First-principles data

formula; space group; case; functional; result
HfS₄Se₂V₂; P-3m1; at the lattice parameters of HfZr₂S₄Se₂; r2SCAN+D3(BJ); "mean nearest-neighbour (NN) spacing 2.504 angstrom; mean V-site bond distance (CN = 6) 2.511 angstrom"
Nb₂SSeTi₂; Imma; under +2.25% shear between [010] and [001]; r2SCAN+D3(BJ); "mean nearest-neighbour (NN) spacing 2.562 angstrom; shortest Nb–neighbor distance in the first coordination shell 2.578 angstrom; maximum first-shell bond length around niobium 3.325 angstrom"
SSe₃SnTa; P3m1; under +3% shear between [11-20] and [1-100]; r2SCAN+D3(BJ); "mean nearest-neighbour (NN) spacing 2.593 angstrom; shortest Se–neighbor distance in the first coordination shell 2.615 angstrom; maximum first-shell bond length around selenium 2.675 angstrom"
CsNa2As; R3m; on the lattice of CsNa2P; r²SCAN; "mean nearest-neighbour (NN) spacing 3.061 angstrom; mean As-site bond distance (CN = 6) 2.932 angstrom"
Ge₈SiSn₃; P3m1; under +6.75% shear between [11-20] and [0001]; r²SCAN; "mean nearest-neighbour (NN) spacing 2.491 angstrom; shortest Sn–neighbor distance in the first coordination shell 2.572 angstrom; maximum first-shell bond length around tin 2.664 angstrom"
IrNb₂Ti₃; R-3m; at the lattice parameters of Zr₂Ti₃Ir; r²SCAN; "mean nearest-neighbour (NN) spacing 2.709 angstrom; mean Nb-site bond distance (CN = 16) 3.196 angstrom"
Au₂Sc₃Sn₃; P-62m; at the lattice parameters of Sc₃Ir₂Sn₃; r²SCAN; "mean nearest-neighbour (NN) spacing 2.856 angstrom; mean Au-site bond distance (CN = 11) 2.926 angstrom"
AuHfTi₂; P4/mmm; at the lattice parameters of HfZr₂Au; r²SCAN; "mean nearest-neighbour (NN) spacing 3.028 angstrom; mean Ti-site bond distance (CN = 12) 3.115 angstrom"